First-principles data

With B2GP-PLYP-D3(BJ)//ωB97X-D3(BJ), we obtain for gaseous BH(NH3) (name: amminehydridoboron) (remark: not checked against measurements; a ground state's spin is unsure; the ion is at best metastable; a dipole-bound anion wouldn't show in this basis) an AEA to a weakly bound anionic complex of fragments of -0.21 eV.